Simulation summary

Formula  Symmetry  Method  Result
Hg3 S2 Te1  Imm2, no. 44  r²SCAN+rVV10  density 7.74 g/cm³; energy above competing phases 45 meV/atom; cohesive energy 1.98 eV/atom; states at Fermi level 0.01 per eV per atom
Ac1 Br4 I2 La1  Pm, no. 6  r2SCAN  electronic permittivity 4.29